When rhombohedral Cs2Cu3MnF12 (space group R-3m) is calculated with r2SCAN+U, the electrons per atom (filled shells, Cs 5p) is 6.0, the band centre from the valence band top (filled shells, Cs 5p) is -5.56 eV, the electrons per atom (filled shells, Cu 3d) is 9.1, the band centre from the valence band top (filled shells, Cu 3d) is -2.53 eV, the electrons per atom (filled shells, Mn 3d) is 4.6 and the band centre from the valence band top (filled shells, Mn 3d) is -4.37 eV.
We ran r2SCAN on hexagonal FePd5 (space group P-62m) and found that its electrons per atom (filled shells, Fe 3d) is 6.3, its band centre from the Fermi level (filled shells, Fe 3d) is -4.03 eV, its electrons per atom (filled shells, Pd 4d) is 9.3 and its band centre from the Fermi level (filled shells, Pd 4d) is -2.75 eV.
When orthorhombic Sc2CrB6 (space group Pbam) is calculated with r2SCAN, the electrons per atom (filled shells, Sc 3d) is 1.8, the band centre from the Fermi level (filled shells, Sc 3d) is -2.96 eV, the electrons per atom (filled shells, Cr 3d) is 5.0, the band centre from the Fermi level (filled shells, Cr 3d) is -2.25 eV, the electrons per atom (filled shells, B 2p) is 2.6 and the band centre from the Fermi level (filled shells, B 2p) is -4.16 eV.
We ran r2SCAN on monoclinic BiCrS2 (space group P2/c) and found that its electrons per atom (filled shells, Bi 6s) is 1.9, its band centre from the Fermi level (filled shells, Bi 6s) is -11.00 eV, its electrons per atom (filled shells, Bi 6p) is 2.7, its band centre from the Fermi level (filled shells, Bi 6p) is -3.17 eV, its electrons per atom (filled shells, Cr 3d) is 4.7 and its band centre from the Fermi level (filled shells, Cr 3d) is -2.81 eV.
We ran r2SCAN on tetragonal LaCuON (space group P4/nmm) and found that its electrons per atom (filled shells, O 2p) is 4.6, its band centre from the Fermi level (filled shells, O 2p) is -3.99 eV, its electrons per atom (filled shells, N 2p) is 4.3 and its band centre from the Fermi level (filled shells, N 2p) is -3.34 eV.
When rhombohedral Mg5Ag (space group R32) is calculated with r2SCAN, the electrons per atom (filled shells, Ag 4d) is 9.9 and the band centre from the Fermi level (filled shells, Ag 4d) is -5.18 eV.
We ran r2SCAN on orthorhombic HfZr2Pt (space group Imm2) and found that its electrons per atom (filled shells, Hf 5d) is 3.1, its band centre from the Fermi level (filled shells, Hf 5d) is -1.83 eV, its electrons per atom (filled shells, Zr 4d) is 3.1, its band centre from the Fermi level (filled shells, Zr 4d) is -1.93 eV, its electrons per atom (filled shells, Pt 5d) is 8.8 and its band centre from the Fermi level (filled shells, Pt 5d) is -4.13 eV.
When monoclinic Am5V2O12 (space group C2/m) is calculated with r2SCAN+U, the electrons per atom (filled shells, Am 6d) is 1.2, the band centre from the Fermi level (filled shells, Am 6d) is -4.64 eV, the electrons per atom (filled shells, Am 5f) is 6.1, the band centre from the Fermi level (filled shells, Am 5f) is -1.06 eV, the electrons per atom (filled shells, V 3d) is 2.9 and the band centre from the Fermi level (filled shells, V 3d) is -4.00 eV.
We ran r2SCAN+U on triclinic MgV2O4 (space group P1) and found that its electrons per atom (filled shells, V 3d) is 3.1, its band centre from the valence band top (filled shells, V 3d) is -2.68 eV, its electrons per atom (filled shells, O 2p) is 5.2 and its band centre from the valence band top (filled shells, O 2p) is -4.66 eV.
We ran r2SCAN on orthorhombic Ni4InSi (space group Pmc2_1) and found that its electrons per atom (filled shells, Si 3p) is 3.0 and its band centre from the Fermi level (filled shells, Si 3p) is -4.72 eV.
We ran r2SCAN+rVV10 on monoclinic Rb2CeAg2Se4 (space group C2/m) and found that its electrons per atom (filled shells, Rb 4p) is 6.0, its band centre from the valence band top (filled shells, Rb 4p) is -11.04 eV, its electrons per atom (filled shells, Ag 4d) is 9.8, its band centre from the valence band top (filled shells, Ag 4d) is -3.78 eV, its electrons per atom (filled shells, Ce 5d) is 2.1 and its electrons per atom (filled shells, Ce 4f) is 1.1.
We ran r2SCAN on BaPt4As6 (space group C2/c) and found that its electrons per atom (filled shells, As 4p) is 3.5 and its band centre from the valence band top (filled shells, As 4p) is -3.69 eV.
When orthorhombic YMgCu (space group Pnma) is calculated with r2SCAN, the electrons per atom (filled shells, Y 4d) is 2.6, the band centre from the Fermi level (filled shells, Y 4d) is -1.64 eV, the electrons per atom (filled shells, Cu 3d) is 9.7 and the band centre from the Fermi level (filled shells, Cu 3d) is -3.06 eV.
When Zr3NbC2N2 (space group R-3m) is calculated with r2SCAN, the electrons per atom (filled shells, Zr 4d) is 2.5, the band centre from the Fermi level (filled shells, Zr 4d) is -4.26 eV, the electrons per atom (filled shells, Nb 4d) is 3.8, the band centre from the Fermi level (filled shells, Nb 4d) is -4.20 eV, the electrons per atom (filled shells, C 2p) is 3.3 and the band centre from the Fermi level (filled shells, C 2p) is -3.92 eV.
We ran r2SCAN on monoclinic Zr4V2Zn3C3 (space group C2/c) and found that its electrons per atom (filled shells, C 2p) is 3.3 and its band centre from the Fermi level (filled shells, C 2p) is -3.62 eV.
When La2Ir4ZnSi3 (space group P-4m2) is calculated with r2SCAN, the electrons per atom (filled shells, La 5d) is 2.2, the band centre from the Fermi level (filled shells, La 5d) is -3.13 eV, the electrons per atom (filled shells, La 4f) is 0.2, the band centre from the Fermi level (filled shells, La 4f) is -2.23 eV, the electrons per atom (filled shells, Ir 5d) is 8.1 and the band centre from the Fermi level (filled shells, Ir 5d) is -3.16 eV.
When trigonal K3Ag2SnCl9 (space group P-3m1) is calculated with r2SCAN+rVV10, the electrons per atom (filled shells, K 3p) is 6.0, the band centre from the Fermi level (filled shells, K 3p) is -13.50 eV, the electrons per atom (filled shells, Ag 4d) is 9.8, the band centre from the Fermi level (filled shells, Ag 4d) is -2.72 eV, the electrons per atom (filled shells, Sn 5s) is 1.1 and the band centre from the Fermi level (filled shells, Sn 5s) is -9.43 eV.
We ran r2SCAN+U on monoclinic FePdTeO6 (space group C2) and found that its electrons per atom (filled shells, Te 5p) is 1.2, its band centre from the valence band top (filled shells, Te 5p) is -6.87 eV, its electrons per atom (filled shells, O 2p) is 5.0 and its band centre from the valence band top (filled shells, O 2p) is -4.15 eV.
We ran r2SCAN+rVV10 on hexagonal Ca3AgSn3Bi2 (space group P-62m) and found that its electrons per atom (filled shells, Ag 4d) is 9.8, its band centre from the Fermi level (filled shells, Ag 4d) is -5.48 eV, its electrons per atom (filled shells, Sn 5s) is 1.7, its band centre from the Fermi level (filled shells, Sn 5s) is -7.04 eV, its electrons per atom (filled shells, Sn 5p) is 3.0 and its band centre from the Fermi level (filled shells, Sn 5p) is -2.76 eV.
When tetragonal Sc2NbCo5Si2 (space group P4/mbm) is calculated with r2SCAN, the electrons per atom (filled shells, Si 3p) is 3.1 and the band centre from the Fermi level (filled shells, Si 3p) is -4.27 eV.
We ran r2SCAN on La4CuGe3 (space group Pmm2) and found that its electrons per atom (filled shells, Ge 4s) is 1.4, its band centre from the Fermi level (filled shells, Ge 4s) is -8.26 eV, its electrons per atom (filled shells, Ge 4p) is 2.9 and its band centre from the Fermi level (filled shells, Ge 4p) is -2.22 eV.
We ran r2SCAN on Fe5IrPt2 (space group I4/mmm) and found that its electrons per atom (filled shells, Fe 3d) is 6.6, its band centre from the Fermi level (filled shells, Fe 3d) is -3.32 eV, its electrons per atom (filled shells, Ir 5d) is 8.1, its band centre from the Fermi level (filled shells, Ir 5d) is -3.33 eV, its electrons per atom (filled shells, Pt 5d) is 9.0 and its band centre from the Fermi level (filled shells, Pt 5d) is -4.12 eV.
We ran r2SCAN+rVV10 on CuC10N2H6Br6 (space group P-1) and found that its electrons per atom (filled shells, H 1s) is 0.7, its band centre from the valence band top (filled shells, H 1s) is -6.72 eV, its electrons per atom (filled shells, Br 4p) is 5.2 and its band centre from the valence band top (filled shells, Br 4p) is -2.28 eV.
When trigonal KYF4 (space group P3_1) is calculated with r2SCAN, the electrons per atom (filled shells, K 3p) is 6.0, the band centre from the valence band top (filled shells, K 3p) is -8.94 eV, the electrons per atom (filled shells, Y 4d) is 1.0, the band centre from the valence band top (filled shells, Y 4d) is -1.85 eV, the electrons per atom (filled shells, F 2p) is 5.6 and the band centre from the valence band top (filled shells, F 2p) is -1.04 eV.
We ran r2SCAN+U on BaSrPbMn2Al9O20 (space group P1) and found that its electrons per atom (filled shells, Mn 3d) is 4.8, its band centre from the valence band top (filled shells, Mn 3d) is -4.13 eV, its electrons per atom (filled shells, Al 3p) is 0.7, its band centre from the valence band top (filled shells, Al 3p) is -4.37 eV, its electrons per atom (filled shells, O 2p) is 5.2 and its band centre from the valence band top (filled shells, O 2p) is -3.34 eV.
We ran r2SCAN+rVV10 on C13H17NO3 (space group P-1) and found that its electrons per atom (filled shells, N 2p) is 3.7 and its band centre from the valence band top (filled shells, N 2p) is -5.56 eV.
When triclinic C9H10Br2O (space group P-1) is calculated with r2SCAN+rVV10, the electrons per atom (filled shells, Br 4p) is 5.1 and the band centre from the valence band top (filled shells, Br 4p) is -2.20 eV.
We ran r2SCAN+rVV10 on monoclinic Ba3BiSb (space group P2_1/c) and found that its electrons per atom (filled shells, Ba 5p) is 6.0, its band centre from the valence band top (filled shells, Ba 5p) is -13.77 eV, its electrons per atom (filled shells, Bi 6s) is 1.8, its band centre from the valence band top (filled shells, Bi 6s) is -9.68 eV, its electrons per atom (filled shells, Bi 6p) is 4.9 and its band centre from the valence band top (filled shells, Bi 6p) is -1.17 eV.
When Sr2Ni9Ge (space group Cmmm) is calculated with r2SCAN, the electrons per atom (filled shells, Ni 3d) is 8.9, the band centre from the Fermi level (filled shells, Ni 3d) is -1.73 eV, the electrons per atom (filled shells, Ge 4s) is 1.5, the band centre from the Fermi level (filled shells, Ge 4s) is -9.44 eV, the electrons per atom (filled shells, Ge 4p) is 3.3 and the band centre from the Fermi level (filled shells, Ge 4p) is -3.86 eV.
When orthorhombic LaZn10Al2 (space group Fmmm) is calculated with r2SCAN, the electrons per atom (filled shells, La 5d) is 3.3, the band centre from the Fermi level (filled shells, La 5d) is -2.43 eV, the electrons per atom (filled shells, La 4f) is 0.2, the band centre from the Fermi level (filled shells, La 4f) is -1.71 eV, the electrons per atom (filled shells, Zn 3d) is 10 and the band centre from the Fermi level (filled shells, Zn 3d) is -7.88 eV.
We ran r2SCAN+U on orthorhombic PbCu2(SeO3)2Br2 (space group Cmcm) and found that its electrons per atom (filled shells, Se 4p) is 2.1, its band centre from the valence band top (filled shells, Se 4p) is -5.51 eV, its electrons per atom (filled shells, Br 4p) is 5.5, its band centre from the valence band top (filled shells, Br 4p) is -1.09 eV, its electrons per atom (filled shells, O 2p) is 4.9 and its band centre from the valence band top (filled shells, O 2p) is -3.62 eV.
When LaYCuGa (space group F-43m) is calculated with r2SCAN, the electrons per atom (filled shells, La 5d) is 2.4, the band centre from the Fermi level (filled shells, La 5d) is -2.10 eV, the electrons per atom (filled shells, La 4f) is 0.2, the band centre from the Fermi level (filled shells, La 4f) is -1.28 eV, the electrons per atom (filled shells, Y 4d) is 1.8 and the band centre from the Fermi level (filled shells, Y 4d) is -1.95 eV.